| crystal | space group | system | theory | result |
|---|---|---|---|---|
| Au2Nb3 | I4/mmm | +1.2% biaxial strain in the (001) plane | HSE | lowest optical phonon frequency at Γ (imaginary shown as negative) 94.90 cm^-1 |
| AuGaNi2 | P4/mmm | -1.2% biaxial strain in the (001) plane | PET-OMat-S (machine-learned potential) | atomic volume 13.2 Å³ per atom |